Calculated properties

compound & symmetry & case & theory & remark & isotropic HFCC for ¹³C [MHz] & axial component b of the carbon-13 hyperfine tensor (A∥ = a + 2b) [MHz] \\
\hline
4H-SiC & P6$_3$mc & $\mathrm{Au_{Si}}$ defect, 4H polytype, charge 0, spin 3/2, on the hexagonal site of Si, about C3v symmetry, nucleus: C with 4 Si at 1.88 to 1.89 Å, 4.77 Å from the atom with the most spin, mean of 3 alike & r2SCAN on HSE06 geometries & in a test radical the isotropic part was over 25% off the all-electron value & 5.76 & 1.32 \\
C & Fd-3m & Mg on C's site next to Sn on C's site, charge -1, spin 1/2, about C1 symmetry, nucleus: C with 4 C at 1.51 to 1.55 Å, 2.26 Å from the atom with the most spin & r2SCAN on HSE06 geometries & in a test radical the isotropic part was over 25% off the all-electron value & 32.2 & 1.90 \\